{"formula": "NH4Mo3S6·NH3", "sg": "P-1, No. 2", "xc": "r2SCAN+rVV10", "density [g/cm3]": 3.50, "energy relative to the most stable decomposition products [meV per atom]": 22, "E_coh [eV/atom]": 4.10}
{"formula": "BaPd2Si2", "sg": "I4/mmm, No. 139", "xc": "r²SCAN", "density [g/cm3]": 6.22, "E_coh [eV/atom]": 4.60, "DOS(EF) [per eV per atom]": 0.481}